At the r2SCAN + spin-orbit coupling level, MoGe2 [Pnma, orthorhombic] (remark: The undoped crystal's own electrons and holes change the coefficient by 10 μV/K or more up to 10²¹ per cm³ at 300 K, up to 10²¹ at 600 K and up to 10²¹ at 900 K, and the second set's often at heavier doping and lower temperature too. Those values, of which some even have their sign reversed, hang on the overlap, and on giving electrons and holes the same relaxation time) shows a undoped Seebeck coefficient (900 K) of -7 μV/K.
At the r2SCAN+rVV10 with HSE06 band edges level, Pbcn BiVO4(010) on P21/c TaON(100) (remark: this method missed its lab check) shows a conduction offset (film less substrate) of -0.52 eV.
According to r2SCAN with HSE06 band edges, Cl on O's site in CaZn3O4 [Cm] (site 2a at 0.31 0 0.29, in the growth that favours it most) (remark: further charges may be stable) has a formation energy with Fermi level in mid gap of -1.17 eV.
According to r2SCAN+rVV10, RbOsOCl4 [C2/m, monoclinic] has a quadrupole coupling size (Os) of 786 MHz and a highest NQR line (Os) of 396 MHz.
At the r2SCAN level, the 193Ir Mössbauer spectrum of MgIr2Ga [P4/mmm, tetragonal] shows a quadrupole splitting (Ir) of -0.18 mm/s, a field gradient Vzz (Ir) of -1.16 ×10²¹ V/m² and a field gradient's asymmetry (Ir) of 0.00.
At the HSE06 level, CsAgRu2O8 [R-3] shows a sizes of the largest moments within atomic spheres (Ru) of 0.46 μB and a sizes of the largest moments within atomic spheres (O) of 0.11 μB.
According to r2SCAN+rVV10 with HSE06 band edges, the cubic PbSe (100)/rock-salt TbN (100) heterojunction (remark: 4f levels left out; this method missed its lab check) has a valence offset (film less substrate) of 0.11 eV and a conduction offset (film less substrate) of -0.47 eV.
According to r2SCAN, Cu2HgF8 [P4/mcc, tetragonal] has a quadrupole coupling size (Hg) of 0.866 MHz and a highest NQR line (Hg) of 0.433 MHz.
According to r2SCAN, Pd2Pt5In [Pbam, orthorhombic] has a field gradient's asymmetry (Pd) of 0.20.
According to r2SCAN+rVV10, Ba5Sb2P [Pnma, orthorhombic] has a computed least direct gap of 0.39 eV and a computed band gap with spin-orbit coupling of 0.34 eV.
At the r2SCAN + spin-orbit coupling level, Zr5FeSn3 [P6_3/mcm, hexagonal] shows a magnetic anisotropy constant of -0.098 MJ/m³ and a magnetic anisotropy energy of -0.12 meV per magnetic atom.
According to r2SCAN+rVV10, the 197Au Mössbauer spectrum of KZnAuTe2 [Cmme, orthorhombic] has a quadrupole splitting (Au) of -4.66 mm/s, a field gradient Vzz (Au) of -41.2 ×10²¹ V/m² and a field gradient's asymmetry (Au) of 0.64.